Formula; Space group; System; Theory; Remark; Result
Sr₂PtI; P2₁/m; (010)-oriented surface, 8.9 Å thick film; r²SCAN; -; electronic DOS in a window of about ±0.2 eV centered on the Fermi energy 0.411 states/eV per atom
ScTiNi; P6̄2m; (101̄0)-oriented surface, 9.1 Å thick film; GGA-PBEsol; -; electronic DOS in a window of about ±0.2 eV centered on the Fermi energy 1.128 states/eV per atom
Ir₄Rh₅Ni; P4/mmm; (110)-oriented surface, 3.8 Å thick film; r²SCAN; -; magnetic moment per atom 0.5 μB per atom
CoNi2Ga6; P-3m1; Fe substituting for Ni, 1 in 8; GGA-PBEsol; -; energy of substitution 1.0 eV
antiperovskite Ca3SnO; Pm-3m; P substituting for Sn, 1 in 8; r2SCAN+D3(BJ); doubtful; "net spin magnetisation per cell 0.250 Bohr magnetons; maximum spin magnetic moment on a single atom 0.006 Bohr magnetons"
Y₆RhIn₂; P6̄2m; neutral missing Y atom (13-fold site), 27 atoms per supercell; r²SCAN; -; "average outward displacement of the defect's nearest neighbors 0.019 Å; largest displacement of a host atom 0.390 Å"
Ni₆SiSb; P4/mmm; -; rMS-RPBEl; -; electronic DOS in a window of about ±0.4 eV centered on the Fermi energy 0.657 states/eV per atom
Sr₂Au₄CuSi₃; P4̄m2; neutral missing Au atom (site 2 of 3), 30 atoms per supercell; MS0; -; electronic DOS in a window of about ±0.4 eV centered on the Fermi energy 0.367 states/eV per atom